DFT results

Q: What does r2SCAN give for SrPu2O8 [C2/m, #12]?
A: The hole eff. mass (b direction) is 4.3 m0, the hole effective mass m_h* at 18° from [001] is 17 m0 and the hole effective mass at 18° from the normal to the bc plane is 34 m0.

Q: What does r2SCAN give for Mg17MnAl11 [Cm]?
A: The maximum local spin magnetic moment μ_spin within a sphere is 3.68 Bohr magnetons.

Q: What does r2SCAN give for Cu2ZrSe2S [C2/m, #12]?
A: The electron m* (∥ b) is 0.45 m0, the m_e* (6° from [101]) is 1.2 m0 and the electron effective mass m_e* at 20° from c is 3.0 m0.

Q: What does r2SCAN+rVV10 give for the 119Sn Mössbauer spectrum of Rb6Zn4Sn5S17 [I-4m2, #119]?
A: The site-averaged isomer shift δ_IS (CaSnO3 or SnO2 reference) is 1.30 mm/s.

Q: What does r2SCAN give for GdHS [P-6m2, #187]?
A: The conduction-band effective mass is 0.45 m0.

Task: estimate the r2SCAN result for Mg2AsN3 [Cmc21, #36].
Answer: hole effective mass along the c axis 0.86 m0, m*_h,a 1.6 m0 and hole eff. mass (b direction) 3.1 m0

Q: What does r2SCAN+rVV10 give for AuSn3Te2 [I4/mmm, #139]?
A: The volume-specific absorption cross-section σ_abs/V of a small sphere in H₂O (400–700 nm) is 10 μm²/μm³ and the volume-specific absorption cross-section σ_abs/V of a small sphere in H₂O (700–1350 nm) is 2.9 μm²/μm³.

Task: estimate the r2SCAN result for Mg3Ag12Al [P4/mmm].
Answer: Drude plasma frequency 7.77 eV, root mean square (RMS) electron velocity on the Fermi surface 11.9 ×10⁵ m/s, λ × ρ_0 10.1 ×10⁻¹⁶ Ω m², minimum plasma frequency 7.50 eV, plasma frequency along the direction where it is highest 7.91 eV and resistivity–mean free path product along the best axis 9.62 ×10⁻¹⁶ Ω m²

Task: estimate the r2SCAN result for Ta2NbPt3 [Pmma].
Answer: DOS at the Fermi level (SOC included) 0.47 per eV per atom and cohesive energy per atom with spin-orbit coupling (SOC) 6.83 eV/atom

Task: estimate the r2SCAN result for YB2C [P42/mbc, #135].
Answer: bare intraband plasma frequency ħω_p 2.19 eV, minimum unscreened plasma energy over polarizations 1.83 eV, energy of the lowest-lying plasmon 17.24 eV, total solar absorptance of an opaque surface 53 %, luminous transmittance of a 10 nm thick film 52 % and width of the hyperbolic frequency range 0.00 eV

Q: What does r2SCAN give for La2Ni2Rh [Immm, #71]?
A: The E_f is -0.4 eV/atom.

Q: What does HSE06 give for Cr2TiO4 [I41/amd, #141]?
A: The maximum magnitude of the atomic-sphere moment μ(Cr) is 3.00 Bohr magnetons.

Q: What does r2SCAN give for YIrIn4 [Pmma, #51]?
A: The ⟨V_Bader⟩(Y) is 18.2 Å3, the ⟨V_Bader⟩(Ir) is 24.3 Å3 and the ⟨V_Bader⟩(In) is 23.3 Å3.

Task: estimate the r2SCAN result for Sc2IrCuIn4 [Amm2].
Answer: shear modulus G 38.4 GPa, modulus of elasticity 102 GPa, transverse contraction ratio 0.33, crystallographic density D_x 8.37 g cm⁻³, bulk modulus 100 GPa and elastic anisotropy index Aᵁ 2.1

Q: What does r2SCAN+rVV10 shifted to the HSE06 gap give for PdPTe [Pbcn, #60]?
A: The refractive index n (λ → ∞) is 3.95, the high-frequency relative permittivity is 15.6, the real part of the complex refractive index at 589 nm is 4.92, the static electronic birefringence is 0.563, the birefringence value (Δn) at λ = 589 nm is 2.168 and the direct absorption onset at α = 1 μm⁻¹ is 1.28 eV.

Q: What does r2SCAN give for La2ScGa [P21/m]?
A: The Sc-site V_zz is -2.12 ×10²¹ V/m², the EFG asymmetry parameter η at the Sc site is 0.34, the Sc quadrupolar coupling constant C_Q (absolute value) is 11.3 MHz, the highest nuclear quadrupole resonance frequency of scandium is 2.38 MHz, the Ga-site V_zz is 1.66 ×10²¹ V/m² and the EFG asymmetry parameter η at the Ga site is 0.24.